{"formula": "O DB (two Hf backbonds) + H near the a-HfO2/ML-WS2 interface", "case": "1.4 Å into the a-HfO2 from interface 2", "xc": "HISS", "remark": "one site in one model; shallow levels aren't counted; a lower structure may be missing", "q (stable for all E_F in the 1L-WS2 gap) [e]": 0.00}